{"formula": "gas-phase dissociative ionization e⁻ + SbMe2Ph → SbMePh + CH3⁺ + 2 e⁻", "xc": "B2GP-PLYP-D3(BJ)//ωB97X-D3(BJ)", "remark": "not checked against measurements", "thermochemical threshold energy at 0 K [eV]": 12.21}
{"formula": "gas-phase dissociative ionization NbF5(py) + e⁻ → NbF4(py) + F⁺ + 2 e⁻", "case": "py: pyridine", "xc": "r2SCAN-D4//ωB97X-D3(BJ)", "remark": "not checked against measurements", "thermochemical threshold energy at 0 K [eV]": 23.10}
{"formula": "gas-phase dissociative electron attachment e⁻ + YCp2(SiH3) → YCp2⁻ + SiH3", "xc": "r2SCAN-D4//ωB97X-D3(BJ)", "remark": "not checked against measurements", "thermochemical threshold energy at 0 K [eV]": 2.17}
{"formula": "gas-phase ion-pair formation e⁻ + CoCp(C4H6) → CoCp⁻ + 1,3-C4H6⁺ + e⁻", "case": "ligand: butadiene", "xc": "ωB97M-V//ωB97X-D3(BJ)", "remark": "not checked against measurements; the double hybrid and the other functionals disagree; a structure keeps a stray imaginary mode", "thermochemical threshold energy at 0 K [eV]": 10.25}
{"formula": "gas-phase dissociative electron attachment e⁻ + MoCl4(OMe) → MoCl4 + OCH3⁻", "xc": "CCSD(T)//ωB97X-D3(BJ)", "remark": "not checked against measurements; some of this molecule's thresholds have a large triples correction", "thermochemical threshold energy at 0 K [eV]": 0.87}
{"formula": "gas-phase dissociative ionization e⁻ + PtHMe(cod) → PtHMe⁺ + cod + 2 e⁻", "case": "cod: 1,5-cyclooctadiene", "xc": "PBE0-D3(BJ)//ωB97X-D3(BJ)", "remark": "not checked against measurements", "thermochemical threshold energy at 0 K [eV]": 11.33}
{"formula": "gas-phase ion-pair formation e⁻ + Ni(CO)2(CNMe) → Ni(CO)2⁺ + CNMe⁻ (as loosely held pieces) + e⁻", "case": "CNMe: methyl isocyanide", "xc": "CCSD(T)//ωB97X-D3(BJ)", "remark": "not checked against measurements; some of this molecule's thresholds have a large triples correction", "thermochemical threshold energy at 0 K [eV]": 9.70}
{"formula": "gas-phase dissociative electron attachment e⁻ + PdCpH → PdH⁻ + Cp", "xc": "B2GP-PLYP-D3(BJ)//ωB97X-D3(BJ)", "remark": "not checked against measurements", "thermochemical threshold energy at 0 K [eV]": 0.98}
{"formula": "gas-phase dissociative electron attachment e⁻ + Ru(allyl)I(CO) → Ru(allyl)(CO)⁻ + I", "xc": "CCSD(T)//ωB97X-D3(BJ)", "remark": "not checked against measurements; some of this molecule's thresholds have a large triples correction; a ground state's spin is unsure", "thermochemical threshold energy at 0 K [eV]": 1.75}
{"formula": "reaction Ru(CO)3(PH3)(g) + e⁻ → Ru(CO)2(PH3)(g) + CO⁺(g) + 2e⁻", "xc": "CCSD(T)//ωB97X-D3(BJ)", "remark": "not checked against measurements; some of this molecule's thresholds have a large triples correction", "thermochemical threshold energy at 0 K [eV]": 15.73}
{"formula": "gas-phase dissociative electron attachment e⁻ + SbCl2(OiPr) → SbCl2 + OiPr⁻", "xc": "B2GP-PLYP-D3(BJ)//ωB97X-D3(BJ)", "remark": "not checked against measurements", "thermochemical threshold energy at 0 K [eV]": 1.50}
{"formula": "reaction Y(OAc)3(g) + e⁻ → Y(OAc)2(g) + OAc⁻(g)", "xc": "PBE0-D3(BJ)//ωB97X-D3(BJ)", "remark": "not checked against measurements", "thermochemical threshold energy at 0 K [eV]": 2.86}
{"formula": "gas-phase dissociative ionization e⁻ + Ta(OMe)3 → Ta(OMe)2 + OCH3⁺ (rearranged) + 2 e⁻", "xc": "CCSD(T)//ωB97X-D3(BJ)", "remark": "not checked against measurements; a ground state's spin is unsure", "thermochemical threshold energy at 0 K [eV]": 12.00}
{"formula": "gas-phase dissociative electron attachment e⁻ + SbMe2(NHtBu) → SbMe2 + NHtBu⁻", "xc": "CCSD(T)//ωB97X-D3(BJ)", "remark": "not checked against measurements", "thermochemical threshold energy at 0 K [eV]": 1.78}
{"formula": "gas-phase dissociative ionization e⁻ + InCpCl2 → InCpCl⁺ (rearranged) + Cl + 2 e⁻", "xc": "CCSD(T)//ωB97X-D3(BJ)", "remark": "not checked against measurements", "thermochemical threshold energy at 0 K [eV]": 10.40}
{"formula": "gas-phase dissociative ionization e⁻ + SeMe(NiPr2) → Se(NiPr2)⁺ + CH3 + 2 e⁻", "xc": "PBE0-D3(BJ)//ωB97X-D3(BJ)", "remark": "not checked against measurements", "thermochemical threshold energy at 0 K [eV]": 9.43}
{"formula": "gas-phase ion-pair formation e⁻ + NbO(OH)(OiPr)2 → NbO(OiPr)2⁺ + OH⁻ + e⁻", "xc": "B2GP-PLYP-D3(BJ)//ωB97X-D3(BJ)", "remark": "not checked against measurements", "thermochemical threshold energy at 0 K [eV]": 10.11}
{"formula": "the gas-phase dissociative ionization e⁻ + InCl2(iPr-amd) → InCl(iPr-amd)⁺ + Cl + 2 e⁻", "case": "iPr-amd: N,N'-diisopropylacetamidinato", "xc": "r2SCAN-D4//ωB97X-D3(BJ)", "remark": "not checked against measurements", "thermochemical threshold energy at 0 K [eV]": 10.31}
{"formula": "gas-phase dissociative electron attachment e⁻ + Sc(NMe2)3 → Sc(NMe2)2⁻ + NMe2", "xc": "ωB97M-V//ωB97X-D3(BJ)", "remark": "not checked against measurements", "thermochemical threshold energy at 0 K [eV]": 3.14}
{"formula": "gas-phase ion-pair formation e⁻ + BCl2(acac) → BCl2⁺ + acac⁻ + e⁻", "case": "acac: acetylacetonato", "xc": "CCSD(T)//ωB97X-D3(BJ)", "remark": "not checked against measurements", "thermochemical threshold energy at 0 K [eV]": 10.33}
{"formula": "gas-phase dissociative ionization e⁻ + ZrCl3(hmds) → ZrCl2(hmds)⁺ (rearranged) + Cl + 2 e⁻", "case": "hmds: bis(trimethylsilyl)amido", "xc": "B2GP-PLYP-D3(BJ)//ωB97X-D3(BJ)", "remark": "not checked against measurements", "thermochemical threshold energy at 0 K [eV]": 10.59}
{"formula": "gas-phase dissociative electron attachment e⁻ + PtCpMe3 → PtCpMe2 + CH3⁻", "xc": "r2SCAN-D4//ωB97X-D3(BJ)", "remark": "not checked against measurements", "thermochemical threshold energy at 0 K [eV]": 2.19}
{"formula": "gas-phase dissociative ionization e⁻ + FeCpEt(CO)2 → FeEt(CO)2 + Cp⁺ + 2 e⁻", "xc": "PBE0-D3(BJ)//ωB97X-D3(BJ)", "remark": "not checked against measurements", "thermochemical threshold energy at 0 K [eV]": 11.27}
{"formula": "gas-phase dissociative ionization e⁻ + Ni(dmae)2 → Ni(dmae) + dmae⁺ (rearranged) + 2 e⁻", "case": "dmae: 2-dimethylaminoethoxo", "xc": "r2SCAN-D4//ωB97X-D3(BJ)", "remark": "not checked against measurements", "thermochemical threshold energy at 0 K [eV]": 9.52}
{"formula": "gas-phase dissociative ionization e⁻ + Mg(NMe2)(OH) → Mg(OH) + NMe2⁺ (rearranged) + 2 e⁻", "xc": "PBE0-D3(BJ)//ωB97X-D3(BJ)", "remark": "not checked against measurements", "thermochemical threshold energy at 0 K [eV]": 8.52}
{"formula": "gas-phase dissociative electron attachment e⁻ + CoCp(C2Me2) → Co(C2Me2)⁻ + Cp", "case": "C2Me2: 2-butyne", "xc": "r2SCAN-D4//ωB97X-D3(BJ)", "remark": "not checked against measurements; a ground state's spin is unsure", "thermochemical threshold energy at 0 K [eV]": 3.48}
{"formula": "gas-phase dissociative electron attachment e⁻ + GaMe2(NMe3) → GaMe(NMe3) + CH3⁻", "xc": "CCSD(T)//ωB97X-D3(BJ)", "remark": "not checked against measurements", "thermochemical threshold energy at 0 K [eV]": 1.66}
{"formula": "gas-phase dissociative electron attachment e⁻ + PMe2(NiPr2) → PMe(NiPr2) + CH3⁻", "xc": "PBE0-D3(BJ)//ωB97X-D3(BJ)", "remark": "not checked against measurements", "thermochemical threshold energy at 0 K [eV]": 2.99}
{"formula": "gas-phase dissociative ionization e⁻ + La(NH2)(NEtMe)2 → La(NEtMe)2⁺ (rearranged) + NH2 + 2 e⁻", "xc": "ωB97M-V//ωB97X-D3(BJ)", "remark": "not checked against measurements", "thermochemical threshold energy at 0 K [eV]": 8.47}
{"formula": "the gas-phase dissociative ionization e⁻ + BCl2(hfac) → BCl(hfac)⁺ + Cl + 2 e⁻", "case": "hfac: hexafluoroacetylacetonato", "xc": "r2SCAN-D4//ωB97X-D3(BJ)", "remark": "not checked against measurements", "thermochemical threshold energy at 0 K [eV]": 10.55}
{"formula": "gas-phase ion-pair formation e⁻ + W(CO)5(SMe2) → W(CO)5⁻ + Me2S⁺ + e⁻", "xc": "r2SCAN-D4//ωB97X-D3(BJ)", "remark": "not checked against measurements", "thermochemical threshold energy at 0 K [eV]": 7.62}
{"formula": "Fe(CO)(NO)⁻ + CO⁺ ion-pair channel of gas-phase Fe(CO)2(NO) under electron impact", "xc": "CCSD(T)//ωB97X-D3(BJ)", "remark": "not checked against measurements; some of this molecule's thresholds have a large triples correction", "thermochemical threshold energy at 0 K [eV]": 14.05}